DFT-PBEsol gives In-doped tetragonal (P42/nmc) HfO₂ with In on 6.25% of cation sites and compensating vacancies on 1.56% of O sites (coherent with the (111) plane of the polar phase at +2% biaxial strain, in its own most stable orientation, one SQS supercell (Hf₃₀In₂O₆₃)) (remark: the same calculation in r2SCAN+rVV10 missed its lab check; the tetragonal cell is distorted, and is tetragonal only on average) a relative energy (polar Pca2_1 film = 0) of 25.3 meV per formula unit. BEEF-vdW on rev-vdW-DF2 geometries predicts that an ordered monolayer of the carboxylic acid C12H22O2 (R-COOH → RCOO* + ½ H2, R = undec-10-enyl) on bare Cu(100) (remark: this kind of calculation missed its lab check) has a most favourable monolayer density in terms of energy per molecule (of 3.94, 4.51 and 5.26) of 4.51 molecules/nm². RPBE gives a single Ni adatom at a B step (with a triangular microfacet) of Pd(111) (remark: the same calculation in r2SCAN+rVV10 missed its lab check on barriers; the slab's magnetism may be an artefact) a hopping activation energy on the upper side of the step, on the terrace of 0.144 eV, a migration barrier along the step bottom, by hopping of 0.330 eV, a step-down diffusion barrier via the hopping mechanism, relative to the upper-edge site of 0.630 eV, an ESB for a descending hop (descent transition state relative to terrace transition state) of 0.503 eV, an energy barrier for an adatom at the upper step edge to descend by exchange with a step-edge atom of 0.205 eV and an excess energy of the exchange-descent transition state over the terrace-diffusion transition state of 0.078 eV. transition-state theory on PBEsol with r2SCAN+rVV10's prefactor gives an isolated Ir adatom at an Al-alloyed B-type step edge on Ir(111) (Al in alternate edge sites) (remark: the same calculation in r2SCAN+rVV10 missed its lab check on barriers; the adatom is metastable, as it's lower once it enters or rearranges the surface; the added element's arrangement is assumed; the prefactor is assumed, and may be tenfold off; only a scale, as the barrier is under 3 kT) a push-out rate per path for descending the step at 400 °C of 1.5e+11 s⁻¹. hybrid DFT (HSE06) gives N on O's site with added H near the interface of amorphous Al2O3 on amorphous InGaZnO4 (0.2 Å into the amorphous InGaZnO4 from interface 1) (remark: one site in one model; a metastable level; the glass itself may hold the carrier; the passivant doesn't stay bonded at the defect; includes a wider rearrangement of the stack; this method missed its lab check) a Fermi level above the amorphous InGaZnO₄ VBM at which charge states +3 and +2 have equal formation energy of 2.10 eV and a Fermi level above the amorphous InGaZnO₄ VBM at which charge states +2 and +1 have equal formation energy of 2.10 eV. LAK on r2SCAN geometries predicts that an In atom (bonded to 5 O; 2.59 Å from the defect) at two interstitial H from a split H2 (charge 0; as one H on metal and a hydroxyl; the metals nearest to either H are Zn at 1.6 Å, Zn at 2.4 Å, Zn at 2.5 Å, In at 2.6 Å and In at 2.7 Å) in amorphous In-Zn-O with In:Zn = 1:5 (remark: such values missed their lab check, which had only other elements; a learned potential made the glass; includes a lasting rearrangement of the glass) has a ¹¹⁵In C_Q of 252 MHz. r2SCAN ΔSCF on HSE06 geometries predicts that a C atom (bonded to 1 H at 1.09 Å and 3 Si at 1.79 to 1.84 Å; bonded to the added H; 1.0 Å into the 4H-SiC from the interface) at N on C's site with added H (charge 0; 2.1 Å into the 4H-SiC from the interface) in a stack of SiO₂-covered 4H-SiC(112̄0) (remark: atoms' shifts narrowly missed their lab check; one small model of the interface) has a C 1s core-level shift relative to the mean binding energy inside defect-free 4H-SiC of -0.26 eV. DD-r2SCAN predicts that the O vacancy neighboring Sc at the Hf position in HfZrO₄ (space group Pc, #7) (O position, neighbour shell 2 Hf + 1 Zr averaging 2.11 Å, spin moment 1 μB at q = +2, 0 μB at q = +1) (remark: the host also self-traps holes; such values missed their lab check) has an E_opt (vertical), hole photoionization to the valence band from charge +2 of 2.22 eV. r2SCAN+rVV10 predicts that polar orthorhombic (Pca21) Hf0.5Zr0.5O2 with Be on 3.12% of the cation sites and compensating vacancies on 1.56% of the O sites ((111) film at 0% biaxial strain, one quasi-random Zr16Hf15BeO63 cell, uniform polarization reversal with the polar and spacer layers swapping roles) has an average displacement of the anions with respect to the cations of 0.502 Å and a Z* of an anion averaged over its travel of -2.01 e. r2SCAN+rVV10 on rev-vdW-DF2 geometries predicts that an ordered monolayer of the phosphonic acid C8H19O3P (R-PO(OH)2 → RPO3H* + ½ H2, R = octyl) on bare CoSi2(111), ending in a Si-Co-Si trilayer (remark: this kind of calculation missed its lab check; at one density or more, a packing that reacted further is lower, so the layer may not last; at one density or more, a proton has passed between the heads, so the equation gives their average form; at one density or more, includes a rearrangement of the surface) has a grafting density that minimizes the energy per molecule (candidates 3.28 and 4.1) of 4.10 molecules/nm². HSE06 ΔSCF on r2SCAN+rVV10 geometries gives a surface Hf atom (bonded to 3 O and 4 F, and to Cl of the adsorbate; 2.1 Å below the adsorbate-free surface's top heavy atom) beside intact adsorbed AlMe2Cl on F-terminated m-HfO₂(1̄11) (18.3 F nm⁻²) (coverage 0.76 × 10¹⁴ cm⁻²) (remark: its lab check passed, but had no case like this; the surface is metastable, as it has a lower form; a bond of the surface opens; less sure, as electrons probably drifted into a level that the hole pulls down; less sure for a transition metal in a compound) an EB(Hf 4f7/2) − EB(substrate Hf 4f7/2) of 1.10 eV. LAK on r2SCAN geometries predicts that an O atom (bonded to 4 In; 2.68 Å from the defect) at interstitial H (charge -1; as H on metal; nearest metals In at 1.8 Å, In at 2.1 Å, In at 2.3 Å, In at 2.8 Å and In at 3.5 Å) in amorphous In-Ga-O with In:Ga = 3:1 (remark: such values missed their lab check; a learned potential made the glass; usually not the lowest form at this charge) has a NQCC C_Q for ¹⁷O of 0.60 MHz. hybrid DFT (HSE06) gives Te at the O position in ZnO (total magnetic moment 0 μB for q = +2 and 1 μB for q = +1) (remark: a lower electronic state was found; from an extrapolated curve; such values missed their lab check) an E_rel (q = +1, from the q = +2 geometry) of 1.87 eV. ωB97X-D3(BJ) predicts that the reactant complex (RC) for the ligand-exchange reaction MoO(CH₃)Cl₃ + Al(CH₃)₃ → MoO(CH₃)₂Cl₂ + Al(CH₃)₂Cl in the gas phase (spin multiplicity 1) has an Al–Cl distance (bond formed in the reaction) of 2.54 Å and a bond order (Mayer) of the Al–Cl bond formed on going from reactants to products of 0.27. r2SCAN on HSE06 geometries gives antisite N on the B sublattice neighboring Mg at the B position in h-BN (space group P6₃/mmc, #194) (in the +2 charge state with spin 1/2, roughly C1 point symmetry, at the measured lattice) a total spin population on the B atoms of 0.01 electrons, a total spin population on the Mg atoms of 0.00 electrons and a total spin population on the N atoms of 0.99 electrons. DFT (r2SCAN) predicts that an O vacancy holding two H (charge +2) in non-crystalline In–Ga–Zn oxide with [In]:[Ga]:[Zn] = 1:1:4 (remark: not checked against measurements; a learned potential made the glass; without the cell's charged background, about 0.2 eV higher per unit of positive charge; with the core hole its sign may differ; some sites aren't minima in HSE06) has an initial-state O 1s BE shift (avg. over non-OH O within 4 Å of the defect vs. same atoms without it, avg. of 6 sites) of 0.15 eV, a ΔBE(O 1s) (initial state, with defect minus without for the same atoms, mean over non-OH O at r ≤ 4 Å from the defect, min over 6 sites) of 0.05 eV and a maximum over 6 defect sites of the mean initial-state O 1s core-level binding-energy shift of non-hydroxyl O atoms within 4 Å of the defect, relative to the same atoms without the defect of 0.19 eV. r2SCAN+rVV10//rev-vdW-DF2 predicts that Si₃H₈(ads) → SiH₃SiHSiH₃(ads) + H(ads) on WSi₂(112) (tetragonal, Si termination, Br precoverage 6.4 nm⁻²) (slab area 1.24 × 10⁻¹⁴ cm² per cell) (remark: the same calculation in rev-vdW-DF2 missed its lab check on clean surfaces' barriers; the layer has a lower arrangement that the search missed; the surface itself rearranges; the layer rearranges into a higher form than its reference, and a lower one may exist) has a transition-state energy referenced to the vapour-phase reactant of 0.56 eV and a difference in gas-referenced transition-state energy between the covered and clean surfaces (covered − clean) of 0.76 eV. DFT (r2SCAN) predicts that the Mn-H pair (Mn on Cu's site and interstitial H) in CuAl2 (space group I4/mcm) (θ phase structure, 96-site supercell, 3.39 Å apart, sharing 1 host neighbour, H beside 2 Al) (remark: not checked against measurements; the functionals find different magnetic states) has an E_bind (> 0 attractive, < 0 repulsive) of 0.029 eV. hybrid DFT (HSE06) predicts that an O atom (bonded to 2 Al at 1.72 to 1.76 Å with an angle of 139°; 5.2 Å from the defect's centre; 5.5 Å into the amorphous Al2O3 from the interface) at an O vacancy (charge 0; 3.0 Å into the amorphous Al2O3 from the interface) in a stack of a-ZrO₂-coated a-Al₂O₃ (remark: one small model of the interface) has a ground-state O partial charge from intrinsic atomic orbitals of -0.92 e. DFT (r2SCAN) predicts that Cd at the Ga position in Ga₇AlAs₈ (space group F4̄3m, #216) (ordered alloy, 24g site, 4 As neighbours at a mean 2.46 Å) has a d_min(Cd–As), q = -1 of 2.57 Å and a Cd dopant offset from the lattice site at q = -1 of 0.03 Å. optB88-vdW//rev-vdW-DF2 gives NH₃* → NH₂* + H* on Mo(321) precovered with 1.2 C₆H₆/nm² (slab area 1.67 × 10⁻¹⁴ cm² per cell) (remark: the same calculation in rev-vdW-DF2 missed its lab check on clean surfaces' barriers; the clean surface's cell may differ in width) a difference in gas-referenced transition-state energy between the covered and clean surfaces (covered − clean) of 0.06 eV. r2SCAN+rVV10 predicts that an NbOI2-type monolayer of NbOBr2 (at -1% biaxial strain, uniform polarization reversal at fixed lattice, at the transition state) (remark: not checked against measurements) has a shortest niobium–oxygen distance for 6-coordinate niobium of 1.86 Å, a distance from 6-coordinate Nb to its farthest O neighbor of 1.97 Å, a shortest niobium–bromine distance for 6-coordinate niobium of 2.58 Å and a distance from 6-coordinate Nb to its farthest Br neighbor of 2.67 Å. DFT-PBEsol predicts that Sn_2 on clean RuO₂(110) (most stable configuration found, no reaction with the surface) (remark: the same calculation in r2SCAN+rVV10 missed its lab check; the program warned about an electronic state; the slab's magnetism may be an artefact) has an average binding energy per atom of the supported cluster, free-atom reference (positive = bound) of 4.08 eV. r2SCAN+rVV10 gives a free-standing (001) film of 6 cation layers cut from polar orthorhombic (Pca21) Hf0.5Zr0.5O2 (polar axis c, Hf and Zr in alternate planes, 1×2 cell, with 2 × (OH⁻ added on the positive face and H⁺ added on the negative face), doped with 1 Be for Hf and 1 O vacancy per 53 Å² cell, dopants in the middle layers) (remark: not checked against measurements; the doped film is only metastable) a mean change on doping in the bond vectors of cation layer 1, counted from the polarization's positive face of 0.62 Å, a mean change on doping in the bond vectors of cation layer 2, counted from the polarization's positive face of 0.68 Å, a mean change on doping in the bond vectors of cation layer 3, counted from the polarization's positive face of 0.52 Å, a mean change on doping in the bond vectors of cation layer 4, counted from the polarization's positive face of 0.11 Å, a mean change on doping in the bond vectors of cation layer 5, counted from the polarization's positive face of 0.04 Å and a mean change on doping in the bond vectors of cation layer 6, counted from the polarization's positive face of 0.01 Å.